monoclinic VIn₁₅ (C2), far configuration; r²SCAN+rVV10; density of states within about 0.4 eV of the Fermi level 0.475 states/eV per atom; spin polarisation near the Fermi level 10.28 %; net spin moment of the cell 6.661 μB; largest spin moment on one atom 3.055 μB
WIr2Co (Amm2); DFT-LDA; density of states within about 0.4 eV of the Fermi level 0.723 states/eV per atom; spin polarisation near the Fermi level 0.49 %; largest spin moment on one atom 0.169 μB
TiNbW2N4 (Pmm2), neutral W vacancy (site 1 of 2), 32-atom cell; r²SCAN; density of states within about 0.4 eV of the Fermi level 0.292 states/eV per atom
trigonal Ru₃PtNi₃Ge₄ (P3m1), neutral interstitial O atom, 33-atom supercell; r²SCAN+rVV10; density of states within about 0.4 eV of the Fermi level 0.610 states/eV per atom
trigonal InAl₃N₃P (P3m1), Se at the P position, 1 of 4 replaced; r²SCAN+SOC; density of states within about 0.4 eV of the Fermi level 0.061 states/eV per atom
tetragonal Y₂FeAl₄Ge₂ (I4/mmm); HISS; density of states within about 0.4 eV of the Fermi level 0.274 states/eV per atom
beta′-Mg₉Si₅, Li at the Si position (site 2 of 3), 1 of 10 replaced; BEEF-vdW; density of states within about 0.4 eV of the Fermi level 0.240 states/eV per atom
tetragonal Pt₆AuGa (P4/mmm), neutral Pt vacancy defect (next to 4 Au and 8 Pt), 32-atom supercell; r²SCAN+SOC; density of states within about 0.4 eV of the Fermi level 0.831 states/eV per atom
tetragonal Hf₄RhAu (P4/mmm), neutral Rh vacancy defect, 24-atom supercell; r²SCAN; density of states within about 0.4 eV of the Fermi level 0.575 states/eV per atom
tetragonal Ta₂MoZn (P4/mmm); SG4; density of states within about 0.4 eV of the Fermi level 0.489 states/eV per atom
tetragonal ordered Hf₀.₅Zr₀.₅Ir₃ (P4/mmm), vanadium at the Zr position, 1 of 4 replaced; HISS; density of states within about 0.4 eV of the Fermi level 0.406 states/eV per atom
hexagonal Zr₅CSb₃ (P6₃/mcm), Na at the Zr position (17-fold site), 1 of 20 replaced; r²SCAN; density of states within about 0.4 eV of the Fermi level 0.461 states/eV per atom
Ba2Au3Ge (Pmm2), Pd substituting for Au (next to 3 Au), 4.17% Pd; vdW-DF3-opt1; density of states within about 0.4 eV of the Fermi level 0.542 states/eV per atom
pyrochlore La₂Ir₂O₇, N at the O position (next to 4 La), 1 of 28 replaced; HSE; density of states within about 0.4 eV of the Fermi level 0.295 states/eV per atom
tetragonal HfPt₆Cu (P4/mmm); HSE03; density of states within about 0.4 eV of the Fermi level 0.648 states/eV per atom
SrRhAl4Si2 (P4/mmm); GGA-PBEsol; density of states within about 0.4 eV of the Fermi level 0.239 states/eV per atom
tetragonal HfCuSn (P4/nmm), Mn at the Hf position, 1 of 8 replaced; r²SCAN; density of states within about 0.4 eV of the Fermi level 0.388 states/eV per atom; spin polarisation near the Fermi level -4.64 %; net spin moment of the cell 4.33 μB; largest spin moment on one atom 4.022 μB
tetragonal Zr₆Pb₂O (P4/mnc), neutral native O interstitial, 36-atom supercell; GGA-PBEsol; density of states within about 0.4 eV of the Fermi level 0.736 states/eV per atom
La2AsSe (I41/amd); GGA-PBEsol; density of states within about 0.4 eV of the Fermi level 0.424 states/eV per atom
CaCuO2 (Cmcm); r²SCAN (remark: doubtful: the k-points may have missed a band edge, or a crossing of bands); density of states within about 0.4 eV of the Fermi level 0.173 states/eV per atom
tetragonal EuFe₄Al₈ (I4/mmm), neutral interstitial O atom, 26-atom supercell; r²SCAN; density of states within about 0.4 eV of the Fermi level 0.748 states/eV per atom; spin polarisation near the Fermi level 11.86 %; net spin moment of the cell 29.07 μB; largest spin moment on one atom 6.623 μB
Hf2Zr2C3 (P-1), O substituting for C (next to 3 Hf and 3 Zr), 1 in 12; GGA-PBEsol; density of states within about 0.4 eV of the Fermi level 0.349 states/eV per atom
rhombohedral HfPtGa₆ (R3̄m); HSE; density of states within about 0.4 eV of the Fermi level 0.254 states/eV per atom
monoclinic SrPdPO₅ (C2/c), neutral interstitial Li atom, 32-atom supercell; rMS-RPBEl; density of states within about 0.4 eV of the Fermi level 0.215 states/eV per atom
tetragonal Ni₉Al₂Ga (P4/mmm); GGA-PBEsol; density of states within about 0.4 eV of the Fermi level 0.985 states/eV per atom; spin polarisation near the Fermi level -24.07 %; largest spin moment on one atom 0.242 μB
monoclinic TaMo₃Ge₄Si₄ (Pm); OFR2; density of states within about 0.4 eV of the Fermi level 0.215 states/eV per atom
tetragonal HfFeAl₅ (P4/mmm), Zn at the Fe position, 1 of 4 replaced; mBEEF; density of states within about 0.4 eV of the Fermi level 0.365 states/eV per atom
monoclinic HfTa₄VC₄ (P2/m), neutral native C interstitial, 30-atom supercell; r²SCAN-L; density of states within about 0.4 eV of the Fermi level 0.396 states/eV per atom
orthorhombic Ga₄N₂PSb (Amm2); HSE; density of states within about 0.4 eV of the Fermi level 0.117 states/eV per atom
tetragonal MnFe₆Pt₂Ni (P4mm); r²SCAN; density of states within about 0.4 eV of the Fermi level 0.687 states/eV per atom; spin polarisation near the Fermi level -11.63 %; largest spin moment on one atom 3.158 μB
tetragonal Ti₄BTe₂ (I4/m); HSE; density of states within about 0.4 eV of the Fermi level 0.626 states/eV per atom
tetragonal Y₂Ru₃CoSi₄ (P4̄m2); GGA-PBEsol; density of states within about 0.4 eV of the Fermi level 0.491 states/eV per atom